Calculated properties

* MnCoIrGe in F-43m: r2SCAN volume scaling exponent of the magnetic moment 0.36, incompressibility K 215 GPa
* CdGd2Pd2 in #127: r2SCAN volume scaling exponent of the magnetic moment 0.03, incompressibility K 84.9 GPa